First-principles data

Cu2HgSiSe3S (#8) by PET-MAD-S 1.6 (machine-learned potential) → formation energy -0.4 eV per atom